Simulation summary

- orthorhombic Cd2GeP4 (Pnma): DFT-r2SCAN gap slope with pressure 11.9 meV/GPa, calculated gap slope with log volume -0.73 eV, hydrostatic bulk modulus 60.8 GPa
- orthorhombic YMgInTe3 (Cmcm): r2SCAN+rVV10 gap slope with pressure -137 meV/GPa, calculated gap slope with log volume 3.56 eV, calculated least direct gap slope with log volume 2.81 eV, hydrostatic bulk modulus 26.0 GPa
- CsBePO4 (Pnma): DFT-r2SCAN gap slope with pressure 125 meV/GPa, calculated gap slope with log volume -7.86 eV, calculated least direct gap slope with log volume -7.86 eV, hydrostatic bulk modulus 63.0 GPa
- corundum-type lutetium(III) sulfide: DFT-r2SCAN gap slope with pressure -26.5 meV/GPa, calculated gap slope with log volume 2.17 eV, calculated least direct gap slope with log volume 1.84 eV, hydrostatic bulk modulus 81.8 GPa
- Nb2Co2GaBi (I-42d): DFT-r2SCAN gap slope with pressure 4.6 meV/GPa, calculated gap slope with log volume -0.76 eV, calculated least direct gap slope with log volume -0.76 eV, hydrostatic bulk modulus 163 GPa
- cubic Ba2NiIrO6 (Fm-3m): r2SCAN+U gap slope with pressure -4.3 meV/GPa, calculated gap slope with log volume 0.62 eV, calculated least direct gap slope with log volume 0.62 eV, log moment slope with log volume 0.13, hydrostatic bulk modulus 143 GPa
- trigonal Cs2PdC2 (P-3m1): DFT-r2SCAN gap slope with pressure 2.0 meV/GPa, calculated gap slope with log volume -0.05 eV, hydrostatic bulk modulus 24.6 GPa
- CuSiF6 (P-1): DFT-r2SCAN gap slope with pressure -19.7 meV/GPa, calculated gap slope with log volume 0.74 eV, calculated least direct gap slope with log volume 0.70 eV, log moment slope with log volume 0.00, hydrostatic bulk modulus 37.6 GPa
- trigonal InGaSiF6 (P3m1): DFT-r2SCAN gap slope with pressure -254 meV/GPa, calculated gap slope with log volume 4.23 eV, calculated least direct gap slope with log volume 4.23 eV, hydrostatic bulk modulus 16.7 GPa
- monoclinic lanthanum yttrium oxide (LaYO3) (P2_1/m): DFT-r2SCAN gap slope with pressure -34.6 meV/GPa, calculated gap slope with log volume 2.88 eV, calculated least direct gap slope with log volume 3.28 eV, hydrostatic bulk modulus 83.3 GPa
- triclinic Mg2MnTaO6 (P1): r2SCAN+U gap slope with pressure -15.0 meV/GPa, calculated gap slope with log volume 2.51 eV, calculated least direct gap slope with log volume 2.42 eV, log moment slope with log volume 0.20, hydrostatic bulk modulus 168 GPa
- monoclinic Sr2PtSbO6 (C2/m): DFT-r2SCAN gap slope with pressure 3.9 meV/GPa, calculated gap slope with log volume -0.45 eV, calculated least direct gap slope with log volume -0.52 eV, log moment slope with log volume 0.20, hydrostatic bulk modulus 115 GPa